Simulation summary

We ran GGA-PBEsol on a Ti dopant on a Mo site (site 2 of 3) in Mo6VNb (P4/mmm, No. 123) (sublattice concentration 1/24) and found that its mean density of states in a window of roughly ±0.4 eV centred on EF is 0.592 states/eV per atom.
When Au4Li2Pd (Immm) is calculated with v2-sregTM, the mean density of states in a window of roughly ±0.4 eV centred on EF is 0.305 states/eV per atom.
When a Nb dopant on a Ti site (next to 7 Co and 7 Ti) in Co3Ti4 (R-3, No. 148) (sublattice concentration 1/16) is calculated with GGA-PBEsol, the mean density of states in a window of roughly ±0.4 eV centred on EF is 1.182 states/eV per atom, the near-EF spin polarization is 6.13 %, the total spin moment per cell is 4.836 μB and the largest atomic spin magnetic moment is 0.543 μB.
We ran r²SCAN+rVV10+SOC on Nb substituting for W in Co2WSi2 (I4/mmm) (1 in 5) (remark: doubtful: the average over energy may be far from the value at the Fermi level itself, and can even change the other way) and found that its mean density of states in a window of roughly ±0.4 eV centred on EF is 0.590 states/eV per atom.